DFT-HSE06 gives CsYb2I5 (space group Cmcm, no. 63) an atomic volume of 46.7 Å3/atom.
r2SCAN0 gives Na6Tb8O12(O2)3 (space group P2_1/c, no. 14) (remark: 4f moments left out) a net spin moment of 0.00 μB per atom.
DFT-r2SCAN predicts that BaAuO2 (space group P4/mmm, no. 123) has an atomic volume of 17.0 Å3/atom.
DFT-r2SCAN predicts that MgSnTeO6 (space group P42nm) has a mass density of 5.98 g/cm3 and a cohesive energy (E_coh) of 4.53 eV/atom.